{"compound": "B4W", "space_group": "Immm, no. 71", "method": "r2SCAN meta-GGA", "average DOS within approximately ±0.4 eV of the Fermi level [states/eV per atom]": 0.098}
{"compound": "ordered Zr0.5Ti0.5Sn", "space_group": "Pmn21, no. 31", "method": "DFT-LDA", "average DOS within approximately ±0.4 eV of the Fermi level [states/eV per atom]": 0.555}
{"compound": "MnNi2Si", "space_group": "Fm-3m, no. 225", "system": "neutral silicon vacancy defect, 32-atom cell", "method": "DFT (PBEsol)", "average DOS within approximately ±0.4 eV of the Fermi level [states/eV per atom]": 0.689, "spin polarization P close to the Fermi level [%]": -23.70, "max. atomic spin moment m_s [μ_B]": 3.277}
{"compound": "Al4C4TiV7", "space_group": "Pm, no. 6", "method": "r2SCAN meta-GGA", "average DOS within approximately ±0.4 eV of the Fermi level [states/eV per atom]": 0.503}
{"compound": "ordered WSi0.5Ge0.5", "space_group": "Pmm2, no. 25", "method": "DFT-LDA", "average DOS within approximately ±0.4 eV of the Fermi level [states/eV per atom]": 0.366}
{"compound": "Fe5B2Si", "space_group": "I4/mcm", "system": "Mn substituting for Fe (4-fold site), 5% Mn", "method": "DFT-LDA", "average DOS within approximately ±0.4 eV of the Fermi level [states/eV per atom]": 1.077, "spin polarization P close to the Fermi level [%]": -26.55, "cell spin magnetic moment [μ_B]": 23.93, "max. atomic spin moment m_s [μ_B]": 1.603}
{"compound": "Co3Fe6Ni2Pd", "space_group": "Cmmm, no. 65", "method": "DFT (PBE)", "average DOS within approximately ±0.4 eV of the Fermi level [states/eV per atom]": 1.000, "spin polarization P close to the Fermi level [%]": -41.22, "max. atomic spin moment m_s [μ_B]": 2.625}
{"compound": "ZrTiAl2Sb2", "space_group": "F222", "method": "r2SCAN meta-GGA", "average DOS within approximately ±0.4 eV of the Fermi level [states/eV per atom]": 0.425}